At the HISS level, monoclinic Zn2CaP (Cm) (constrained to the CaAu2P lattice) shows a calculated band gap of 0.0 eV.
According to DD-r²SCANH, NbIrSn (F-43m) (-0.8% biaxial strain in the (001) plane) has a calculated minimum direct band gap of 1.523 eV.
At the DFT-PBEsol level, monoclinic ZrRb2Cl2Br4 (C2/m) shows a volume of 32 Å3/atom.
According to TPSS, trigonal Li6NCl3 (P-3m1) has a formation energy from the elements of -1.3 eV/atom.
At the MS2 level, cubic RuNbAs (F-43m) shows a CBM effective mass of 0.30 m_e.
At the r²SCAN+D3(BJ) level, trigonal TiV2S5Te (P3m1) shows a formation energy from the elements of -1.1 eV/atom.
According to DFT-PBEsol, hexagonal IrRu5 (P-62m) (remark: doubtful) has an electronic density of states near the Fermi level (within about 0.2 eV) of 0.750 states/eV per atom.
According to WC, orthorhombic AuV (Pmma) (constrained to the VPt lattice) has an electronic density of states near the Fermi level (within about 0.2 eV) of 1.001 states/eV per atom and a mean Fermi speed of 2.764 10⁵ m/s.
According to PBEsol+DMFT, orthorhombic Ni2ZrMg (Immm) has a maximum PM-phase persistent d-shell moment of 0.091 μB, a largest equal-time local magnetic moment of any d shell of 0.993 μB and a quasiparticle mass enhancement factor m*/mb of 1.231.
At the PBEsol+DMFT level, monoclinic Ni5CoRu4 (P2/m) shows a maximum PM-phase persistent d-shell moment of 1.359 μB, a largest equal-time local magnetic moment of any d shell of 1.777 μB and a quasiparticle mass enhancement factor m*/mb of 2.492.
At the DFT-PBEsol level, triclinic In2YCsI5Br (P1) shows a volume of 45 Å3/atom.
At the HISS level, monoclinic AgAsO3 (C2/m) (remark: doubtful) shows a hole effective mass (harmonic mean over directions) of 1.091 m_e.